{"compound": "Ti2RuGe2", "space_group": "P4/mbm, No. 127", "method": "DFT-r2SCAN", "volume-normalised absorption cross-section of a small spherical particle in water over 400–700 nm [μm²/μm³]": 12, "volume-normalised absorption cross-section of a small spherical particle in water over 700–1350 nm [μm²/μm³]": 5.0}